First-principles data

rev-vdW-DF2 gives a nanosheet of PbC₂O₄ (lead oxalate) [P1̄] (2 ML) a CBM depth below vacuum of 3.03 eV.
GGA-PBE predicts that a CsSeO₄(0 0 1) slab [I4₁/amd] (14.6 Å thin film) has an average DOS within approximately ±0.2 eV of the Fermi level of 1.350 states/eV per atom.
PET-MAD-S 1.6 (machine-learned potential) predicts that a NbTiB₂(1 0 0) slab [Pmn2₁] (9.3 Å thin film) has a surface energy of 3.42 J/m^2.
BLYP gives a θ-aluminum oxide(0 0 1) slab (11.0 Å thin film) a valence band maximum below the vacuum level of 6.37 eV.
MACE-MPA-0 (machine-learned potential) predicts that Ge₃CSi₄O₁₆ [C2] has a formation energy per atom of -2.25 eV/atom.
GGA-PBE gives the (0001) surface of alpha-quartz SiO2 [P3221] (9.2 Å film) a valence band maximum below the vacuum level of 8.36 eV. In experiments on SiO2 (amorphous), the ionisation energy is 9.4 eV.
r2SCAN+rVV10 gives a neutral As vacancy (6-fold site) in Ti2GaAs3 [P-6m2] (24-atom cell, from the pure elements) (remark: doubtful: it includes the strain energy of another functional's geometry) a defect formation energy of 3.65 eV.
LDA predicts that an AlFe₂B₂(1 0 0) slab [Cmmm] (5.8 Å thin film) has a net magnetic moment μ of 0.31 μB/atom.